Computed values

Task: estimate the r2SCAN result for La3Y3Zn3Mg2Al in Imm2.
Answer: enthalpy of formation -0.26 eV atom⁻¹

Task: estimate the LDA result for Rb2TiBr2Cl4 in I4/mmm (remark: doubtful: it includes the strain energy of another functional's geometry).
Answer: enthalpy of formation -1.93 eV atom⁻¹

Task: estimate the LDA result for CsBC in P6_3/mmc.
Answer: 589 nm reflectivity 30.45 %, absorption index k at 589 nm 1.139 and absorption index k at 193 nm 0.841

Task: estimate the HSE06 result for MnPtCu2 in I4/mmm.
Answer: enthalpy of formation -0.37 eV atom⁻¹

Task: estimate the PBEsol result for Mo2Ru3Al2Rh in Amm2 (remark: without LO-TO splitting).
Answer: highest optical phonon frequency at Γ 397 cm⁻¹

Task: estimate the MACE-MPA-0 (machine-learned potential) result for TiCr5Ga2 in P-4m2 (remark: without LO-TO splitting).
Answer: highest optical phonon frequency at Γ 251 cm⁻¹

Task: estimate the r2SCAN result for LiRhS2 in P-3m1.
Answer: low-frequency dielectric constant 16.6

Task: estimate the PET-OMat-S (machine-learned potential) result for Cu5Ga in Cmmm (+2% isotropic strain within the (001) plane).
Answer: atomic volume 12.4 Å^3/atom